crystal & symmetry & case & method & remark & result \\
\hline
zinc-blende InAs & F-43m & Co on In's site & HSE06 & a further charge may be stable; this method missed its lab check & maximum stable charge state, q$_{max}$ 0.00 e; lower limit of the stable charge states -1 e \\
methyl-functionalized amorphous SiO$_2$ (model of SiOCH) with 2.8 Si-CH$_3$/nm² and 1.4 OH/nm² & - & reaction OH* + BuNH2 → C4H10N* + H2O (BuNH2 = butylamine), supercell area 1.45 nm², p$_{gas}$ = 10 Pa & transition-state theory on HSE06-D3(BJ)//r²SCAN+rVV10 & not checked against measurements; one patch of a glass that a learned potential made; the slab may have a lower form & Arrhenius desorption energy E$_{des}$ of the gaseous product, T = 250 °C 0.29 eV; log10[k$_{des}$(product) (s⁻¹)] at 250 °C 12.1 \\
subsurface interstitial C under the Si-terminated NiSi2(111) surface & - & 2.0 C atoms/nm², most stable site 2.58 to 5.16 Å deep & rev-vdW-DF2 & a whole plane shifted sideways, so it may depend on the slab's size & h_C above the clean-surface top atomic plane -4.61 Å; distance between C and the closest Si atom 1.80 Å; distance between C and the closest Ni atom 1.90 Å; QTAIM charge of C -2.16 e \\
reaction NbH$_3$(g) → NbH$_2$(g) + H(g) & - & - & PBE0-D3(BJ)//ωB97X-D3(BJ) & not checked against measurements; a structure keeps a stray imaginary mode & dissociation energy at 0 K 2.63 eV \\
aqueous oxidation of the Si-Si bond of SiH(OSiH3)2-SiH3 (a cluster model of silicon's native oxide) by H2O2 & - & 3 additional explicit water molecules, 1 M etchant, stepwise oxidation & ωB97M-V/SMD//B3LYP-D4 & this method missed its lab check; the change with temperature is unreliable & maximum Gibbs energy rise from the reactants or any minimum to a later transition state at 80 °C 119.1 kJ mol⁻¹; common logarithm of the transition-state theory (TST) rate per bond per second in 1 molar etchant at 80 °C -4.7 \\
the gas-phase reaction MeCpH → MeCp + H & - & MeCpH: 1-methylcyclopentadiene & PBE0-D3(BJ) & - & reaction enthalpy at 298 K 322.9 kJ mol⁻¹; molar reaction entropy at 298 K, 1 bar 123 J/(mol K) \\
GaF$_3$(01-12) (5-fold-coordinated site) & - & reaction Ga* + 3 F* + HNMe2(g) → Ga vacancy + GaF2(NMe2)(g) + HF(g) at a top Ga atom (originally bonded to 5 F), 2.01 nm² slab cell & HSE06-D3(BJ)//r²SCAN+rVV10 & r2SCAN+rVV10 missed its lab check on which materials etch & total reaction energy per atom removed 4.42 eV \\
monoclinic HfO2 & P21/c & Mo on Hf's site, charge -3, spin 1/2, about C1 symmetry, nucleus: Hf with 7 O at 2.04 to 2.26 Å, 3.82 Å from the atom with the most spin & HSE06 & this charge is never the stable one & local spin population from Voronoi analysis 0.003 electrons; integrated d spin density inside the atomic PAW sphere 0.003 electrons \\
GaN (P63mc) with Be on 6.25% of the Ga sites (2.7×10²¹ cm⁻³) & - & periodic array of neutral dopants, at the undoped r2SCAN lattice, no spin-orbit coupling & TASK on r²SCAN geometries & the same calculation in HSE06 missed its lab check & theoretical bandgap shift upon doping, measured between the host-like band edges 0.032 eV \\
Si(100)-(2×1), with one H on each dimer atom & - & etch step (*Si)2(*SiH)SiH + HF(g) → (*Si)(*SiH)SiHF + *SiH (HF breaking the Si-Si back bond), 1.18 nm² cell & RPBE//r²SCAN+rVV10 & not checked against measurements & E$_{ads}$ of the reactant prior to reaction (more negative = stronger binding) 0.04 eV; energy of reaction, separated reactants to product -0.07 eV \\
Ti & No. 194 & migration of the O interstitial & r²SCAN+rVV10 on rescaled r²SCAN geometries & the same calculation in r2SCAN missed its lab check on diffusivities & 3D migration energy barrier E$_m$ without zero-point correction 2.30 eV; activation energy for three-dimensional migration including r2SCAN zero-point energy 2.28 eV \\
SiOCH(CH2N(CH3)2)(CH3) adsorbed on Ni-terminated δ-Ni2Si(100) (axes b < a < c) & - & - & rev-vdW-DF2 & this method missed its lab check & ΔE$_{form}$ against gas-phase CH$_4$, NH$_3$, H$_2$O, SiH$_4$ and H$_2$ 1.72 eV \\